compound	case	functional	remark	E_B(O 1s) − E_B(O 1s of O bonded to 2 H in gas-phase H2O) [eV]
α-cristobalite SiO2(101) with 4.9 single silanols per nm²	O atom (in ClH3MoO3; bonded to H and Mo; donating an H bond to O) of the adsorbed product of the step O-MoCl2(OH)2* + H2O → O-MoCl(OH)3* + HCl (earlier: MoCl5 binds at O-H and loses Cl as HCl, then H2O replaces the grafted group's Cl with OH, releasing HCl (twice)), coverage 0.61 per nm²	HSE06 ΔSCF on r2SCAN+rVV10 geometries	not checked against measurements; the product may have lower forms	-2.52